Computed values

Within rev-vdW-DF2, a bilayer of α-In2Se3-type Al2Se3 (fourfold side down) in AbBcA AcCbA stacking (sites lettered from the bottom, anions in capitals) (remark: not checked against measurements; rough, as the gap is nearly or fully closed; sensitive to the choice of valence shells) is found to have an energy relative to the AbBcA BaAcB stacking of 72.29 meV per unit cell and an interlayer separation measured between the facing planes of atoms of 3.877 Å.